Ru(0001) (clean surface), ordered monolayer of the sulfonic acid C6H6O3S (R-SO3H → RSO3* + ½ H2, R = phenyl), 3.17 molecules per nm², 1 per cell; BEEF-vdW on rev-vdW-DF2 geometries (remark: not checked against measurements); SAM formation energy per molecule vs the unfunctionalized surface and gas-phase precursor (negative if exothermic): -1.51 eV; work function of the unfunctionalized surface: 5.23 eV
(101) surface of α-cristobalite SiO2 with 4.9 Q³ silanols per nm², reaction O-GeCl3* + NH3 → O-GeCl2(NH2)* + HCl (co-reactant's ligand exchange; following O-H* + GeCl4 → O-GeCl3* + HCl; the grafted Ge is bonded to one O of the surface), 1.63 nm² cell; r2SCAN+rVV10; final length of the Ge-N bond formed in the reaction: 1.81 angstrom; final length of the H-O bond formed in the reaction: 0.98 angstrom
amorphous Ga-Zn-O with Ga:Zn = 1:2, O atom (bonded to 1 Ga and 3 Zn at 1.89 to 2.29 Å), defect-free, quenched sample 4; r2SCAN with semicore states (remark: such values missed their lab check; a learned potential made the glass); ¹⁷O C_Q: 2.89 MHz
WC (P-6m2), Sb on C's site, rich limits set by the pure elements or spontaneous vacancies, ignoring other compounds; PBEsol on r2SCAN geometries (remark: not checked against measurements); defect formation energy of dissolved Sb, W-rich chemical potentials, bulk Sb reference: 8.16 eV; defect formation energy of dissolved Sb, C-rich chemical potentials, bulk Sb reference: 8.65 eV